Calculated properties

Q: What does r²SCAN+rVV10 give for the reaction SiCl4(g) → SiCl3* + Cl* (dissociative adsorption; the two halves go to neighbouring atoms of two dimers in one row) at whichever two nearby dimer atoms give the lowest path (bare Ge and bare Ge) on 2×1 reconstruction of the clean Ge(001) surface (2.56 nm² cell)?
A: The d(Si-Ge) of the new bond, product is 2.36 Å and the d(Cl-Ge) of the new bond, product is 2.21 Å.